AlCl₂I adsorbed on the Al/Rh-terminated RhAl(110) surface by rev-vdW-DF2 (remark: a pose with a barely broken bond is lower; some starts fell apart, so it may be short-lived) -> aluminum–iodine bond length in the adsorbate 2.73 Å
Al(CH₃O)I(ads) on Al₃Ta(110) with Al termination by rev-vdW-DF2 -> aluminum–iodine bond length in the adsorbate 2.54 Å